DFT results

orthorhombic Ti<sub>4</sub>NbAl [Cmcm]; r2SCAN; Ti 3d PDOS per atom integrated over occupied states 3.0; normalized first moment of the occupied Ti 3d projected density of states about E<sub>F</sub> -1.33 eV; Nb 4d PDOS per atom integrated over occupied states 4.4; normalized first moment of the occupied Nb 4d projected density of states about E<sub>F</sub> -1.74 eV; Al 3p PDOS per atom integrated over occupied states 2.6; normalized first moment of the occupied Al 3p projected density of states about E<sub>F</sub> -2.49 eV